Computed values

r²SCAN+rVV10 run on aminated monoclinic HfO2(001), with 3.8 bridging NH2 and 3.8 bridging OH per nm², surface Hf atom (bonded to 5 O and N, and to N of the adsorbate; 1.1 Å below the adsorbate-free surface's top heavy atom) beside intact adsorbed Hf(NMe2)4, coverage 0.95 per nm² (remark: the surface is metastable, as it has a lower form; at best metastable, as a reacted form is lower) finished: d_min(Hf–O) = 2.07 Å, maximum Hf–O bond length = 2.30 Å, r(Hf-N) = 2.21 Å, interatomic distance of the Hf-N bond (substrate to adsorbate) = 2.39 Å